Simulation summary

compound & space group & case & functional & remark & result \\
\hline
beta-Ga2O3 & C2/m & Ca on Ga's site, charge 0, spin 1/2, on the Ga site with 6 O at a mean 2.00 Å, about C1 symmetry, nucleus: O with 3 Ga at 1.84 to 1.97 Å, 2.81 Å from the atom with the most spin & DD-PBE0 on HSE06 geometries & - & isotropic ¹⁷O hyperfine coupling a -12.1 MHz; axial ¹⁷O hyperfine coupling b (A∥ = a + 2b) -9.47 MHz; quadrupole coupling eQVzz/h of ¹⁷O 4.36 MHz; net spin on the atom (in its Voronoi cell) 0.052 electrons \\
hexagonal La$_2$O$_3$ & P$\bar{3}$m1 & (Zr$_{La}$–H$_{i}$) defect complex, charge +2, C1 symmetry, local vibrational mode: the 2nd highest of 3 found about its light atoms, a bend or wag of H across its bond to O & DFT-r2SCAN & the structure may be metastable in r2SCAN; further local modes may be missing & share of the mode's kinetic energy (on the defect's H) 0.98; angle of the motion from the c axis (for the defect's H) 81 degrees \\
amorphous In-Ga-Zn oxide (In:Ga:Zn = 1:1:2) & - & Ga atom (bonded to 4 O; to 5 O without the defect; 2.43 Å from the defect) at an O vacancy holding two H (charge +2; as one H on metal and a hydroxyl; the missing O was bonded to 1 In, 1 Ga and 2 Zn; nearest metals Zn at 2.0 Å, Zn at 2.0 Å, In at 2.2 Å, Ga at 2.4 Å and Zn at 3.4 Å) & LAK on r²SCAN geometries & such values missed their lab check; a learned potential made the glass & quadrupole coupling C_Q of ⁷¹Ga -16.9 MHz \\
Mn_Al at the Σ5(210)[001] STGB in NiAl (CsCl structure) & - & 5.45 solute atoms per nm² & LDA + Landauer transport & the same calculation in r2SCAN missed its lab check on pure metals' clean boundaries; what a magnetic solute adds depends strongly on the functional; may not be converged & specific resistance added to the clean boundary's 0.255 fΩ m²; specific resistance 1.03 fΩ m²; mean electron reflection probability 51.3 %; Landauer conductance per area 0.4986 ×10¹⁵ S/m² \\
TiN(111) slab capped by a complete layer of NH in place of the next N plane & - & adsorbed atomic O, coverage 1.08 per nm² & r²SCAN on r²SCAN+rVV10 geometries & an idealized termination; a bond of the surface opens & work function with the adsorbate 3.90 eV \\
amorphous InGaZnO_x (In/Ga/Zn molar ratio 4/1/1) & - & In atom (bonded to 6 O; 2.68 Å from the defect) at interstitial H (charge +1; as a hydroxyl; nearest metals In at 2.7 Å, Zn at 2.7 Å, Zn at 2.8 Å, In at 2.8 Å and In at 2.9 Å) & DFT-r2SCAN & not checked against measurements; a learned potential made the glass; without the cell's charged background, about 0.2 eV higher per unit of positive charge; with the core hole its sign may differ & initial-state In 1s binding-energy shift (relative to its element's mean in the defect-free film) -0.05 eV; initial-state In 1s binding-energy shift (relative to the same atom without the defect) 0.13 eV \\
monoclinic ZrO2 & P21/c & Rh on Zr's site, charge -2, spin 1/2, about C1 symmetry, nucleus: O with 3 Zr at 2.04 to 2.20 Å, 4.63 Å from the atom with the most spin & r²SCAN on HSE06 geometries & this charge is never the stable one; the sign means little, as η is near 1 & quadrupole coupling eQVzz/h of ¹⁷O -0.80 MHz \\
MgO & Fm-3m & vanadium (V, which isn't a vacancy) on Mg's site, net spin 1 μB at charge +2 and 2 μB at charge +1 & DFT-r2SCAN & - & mass-weighted displacement ΔQ between the charge states (+2/+1) 1.13 amu^½ Å; largest displacement of an atom between the charge states (+2/+1) 0.14 Å \\
w-Al$_{0.67}$Sc$_{0.33}$N(0001) capacitor (Mo(110) electrodes, shorted, V = 0) & - & 8 cation planes thick, ordered alloy with zigzag chains of the rarer cation, bcc Mo strained to fit the film, abrupt single-domain model, with Nb in place of the metal of the electrode's first plane at its top interface, polarized away from the top interface & r²SCAN+rVV10 & not checked against measurements & out-of-plane zero-field polarization of the structure in the film's middle (counted from the layered hexagonal structure) 110.7 μC/cm²; electric displacement field in the film's middle 112.9 μC/cm²; out-of-plane strain in the film's middle (relative to the bulk at the same in-plane lattice) 0.5 %; mean out-of-plane polar cation-anion offset in the bulk 0.50 Å \\
amorphous InGaZnO_x (In/Ga/Zn molar ratio 5/1/6) & - & O atom (bonded to 2 In and 2 Zn; 3.01 Å from the defect) at an O vacancy (charge 0; the missing O was bonded to 4 Zn; nearest metals Zn at 1.6 Å, Zn at 1.6 Å, Zn at 1.7 Å, Zn at 2.1 Å and Ga at 3.5 Å) & LAK on r²SCAN geometries & such values missed their lab check; a learned potential made the glass & quadrupole coupling C_Q of ¹⁷O 3.81 MHz \\
HCOO* on Rh(111) at an acac precoverage of 1.9 nm⁻² & - & 1.57 nm² cell, acac: acetylacetonate & r²SCAN+rVV10//rev-vdW-DF2 & the same calculation in rev-vdW-DF2 missed its lab check on clean surfaces; the slab's lower magnetic state isn't used & formation energy (against H2O(g), CH4(g) and H2(g)) 1.06 eV \\
amorphous HfO$_2$/monolayer WS$_2$ stack & - & S vacancy (charge -1; spin moment 1 μB; 1.5 Å into the monolayer WS2 from the interface; nearest its centre are W at 2.3 Å, W at 2.4 Å and W at 2.5 Å) in a stack & PBEsol on HSE06+D3(BJ) geometries & atoms' shifts narrowly missed their lab check; one small model of the interface & initial-state W 4f binding-energy shift caused by the defect (one atom 2.3 Å from the defect's centre) -0.47 eV; initial-state W 4f binding-energy shift caused by the defect (one atom 2.4 Å from the defect's centre) -0.72 eV; initial-state W 4f binding-energy shift caused by the defect (one atom 2.5 Å from the defect's centre) -0.68 eV; initial-state S 2p binding-energy shift caused by the defect (mean over 2 atoms 3.0 Å from the defect's centre) -0.35 eV; initial-state S 2p binding-energy shift caused by the defect (mean over 3 atoms 3.1 Å from the defect's centre) -0.37 eV; initial-state S 2p binding-energy shift caused by the defect (one atom 3.2 Å from the defect's centre, the lower in value of 2 sorts there) -0.59 eV \\
amorphous ternary oxide containing indium and gallium in a mole ratio of 1 to 1 & - & O atom (neighbours Ga at 1.83 Å (which has 3 O), In at 2.06 Å (6 O), In at 2.10 Å (5 O); 2.4 Å from the defect) at an O vacancy holding one H (charge -1; as H on metal; the missing O was bonded to 1 In and 3 Ga; nearest metals In at 1.5 Å, Ga at 1.7 Å, Ga at 2.1 Å, Ga at 2.7 Å and Ga at 3.0 Å) & r²SCAN ΔSCF & not checked against measurements; a learned potential made the glass; metals trap two of the electrons, and in HSE06 such forms are almost never as stable as charge +1; includes a lasting rearrangement of the glass; without the cell's charged background, about 0.2 eV higher per unit of positive charge & core-level O 1s binding-energy shift (relative to its element's mean in the defect-free film) -0.19 eV \\
2H-stacked WSe$_2$ (P63/mmc) in which tellurium substitutes for 1% of the selenium atoms (impurity density 3.2×10²⁰ cm⁻³) & - & bulk layered crystal, periodic array of neutral dopants, at the undoped r2SCAN+rVV10 lattice, no spin-orbit coupling & TASK on r²SCAN+rVV10 geometries & not checked against measurements & dopant scattering potential for electrons (rms matrix element times cell volume, between states 0.76 Å⁻¹ apart and 0.01 eV from the band edge) 5 eV Å³ \\
amorphous InGaZnO_x (In/Ga/Zn molar ratio 2/1/3) & - & Zn atom (bonded to 4 O; 3.97 Å from the defect) at interstitial H (charge +1; as a hydroxyl; nearest metals Zn at 2.4 Å, In at 2.7 Å, In at 2.7 Å, Zn at 2.9 Å and Zn at 3.0 Å) & DFT-r2SCAN & not checked against measurements; a learned potential made the glass; without the cell's charged background, about 0.2 eV higher per unit of positive charge; with the core hole its sign may differ & initial-state Zn 1s binding-energy shift (relative to its element's mean in the defect-free film) -0.42 eV; initial-state Zn 1s binding-energy shift (relative to the same atom without the defect) 0.12 eV \\
stepped Ni(100) surface with a single Ta adatom at a close-packed step & - & - & transition-state theory on r²SCAN+rVV10 with RPBE's prefactor & this method missed its lab check on barriers; the adatom is metastable, as it's lower once it enters or rearranges the surface & rate per path of descending the step by a hop (25 °C) 6e-22 s⁻¹; rate per path of descending the step by a hop (100 °C) 3.5e-15 s⁻¹; rate per path of descending the step by a hop (250 °C) 1.8e-07 s⁻¹; rate per path of descending the step by a hop (400 °C) 0.0034 s⁻¹ \\
Hf(NH$_3$)Br$_2$* → Hf(NH$_2$)Br$_2$* + H* on Hf/N-terminated HfN(100) & - & - & RPBE//rev-vdW-DF2 & the barrier may be too low, as DFT didn't follow the whole path & activation barrier from the adsorbed reactant 0.68 eV \\
zinc-blende GaAs & F-43m & Ir on Ga's site, in its lowest form at each charge & DD-r²SCAN & - & lowest principal value of the elastic dipole (positive if it expands the crystal) (charge +1, Fermi level at the valence band top) -2.9 eV; middle principal value of the elastic dipole (positive if it expands the crystal) (charge +1, Fermi level at the valence band top) -2.5 eV; highest principal value of the elastic dipole (positive if it expands the crystal) (charge +1, Fermi level at the valence band top) 3.5 eV \\
GeO$_2$(110) (rutile, P4_2/mnm, clean surface) & - & etch step CF3I(g) → CF3 (on 1 O) + I (on 1 Ge) (CF3I breaking its C-I bond), 1.07 nm² cell & r²SCAN+rVV10 & sensitive to the slab's thickness & change in the cell's outward dipole (with the products adsorbed, from the surface before the step) 0.04 e Å \\
bare Pt(111) surface & - & ordered monolayer of the alkyne C8H6 (R-C≡CH → RCC* + ½ H2, R = phenyl) & BEEF-vdW on rev-vdW-DF2 geometries & this kind of calculation missed its lab check; at one density or more, includes a rearrangement of the surface & packing density with the lowest energy per molecule (out of 3.75, 4.28 and 5) 3.75 molecules/nm² \\
initially bare α-Al2O3(0001), after replacing 2.9 O per nm² by S & - & reaction O(surface) + H2S(g) → S(surface) + H2O(g), 1.37 nm² cell & HSE06//r²SCAN+rVV10 & not checked against measurements; a rebuilt layer, which a real surface needn't reach & mean reaction energy (from zero up to this coverage) 0.52 eV; mean reaction energy (from 0.7 per nm² up to this coverage) 0.12 eV \\
amorphous ternary oxide containing gallium and zinc in a mole ratio of 2 to 1 & - & O atom (neighbours Ga at 1.87 Å (which has 4 O), Ga at 1.87 Å (4 O), Ga at 2.07 Å (3 O); 3.14 Å from the defect) at an O vacancy (charge 0; the missing O was bonded to 3 Ga; nearest metals Ga at 1.4 Å, Ga at 1.5 Å, Ga at 2.8 Å, Ga at 3.4 Å and Ga at 3.6 Å), 1 eV broadening, energy scale calibrated to ZnO's measured peak & r²SCAN with half a core hole & such values missed their lab check; a learned potential made the glass; includes a lasting rearrangement of the glass & onset of the O K-edge absorption (where the cross-section reaches 0.25 Mb) 532.57 eV; centroid of the O K-edge absorption (over 528 to 548 eV) 538.75 eV; peak energy of the O K-edge absorption (the only peak) 535.3 eV \\
unpassivated clean AlSb(110) surface & - & neutral In atom on Al's site, 1.61 nm² cell & HSE06-D3(BJ)//r²SCAN+rVV10 & r2SCAN+rVV10 missed its lab check & segregation energy from the sixth atomic layer to the top atomic layer (negative if favourable) -0.30 eV; segregation energy from the sixth atomic layer to the second atomic layer (negative if favourable) -0.01 eV; segregation energy from the sixth atomic layer to the third atomic layer (negative if favourable) -0.02 eV; segregation energy from the sixth atomic layer to the fourth atomic layer (negative if favourable) 0.00 eV \\
O vacancy in amorphous In–Y–O with a cation ratio In:Y of 5:1 & - & mean over 3 sites with 4 In around the O site & DFT-HSE06 & a learned potential made the glass; not checked against measurements & lowest single-hop barrier (charge +2, the vacancy moves) 0.55 eV \\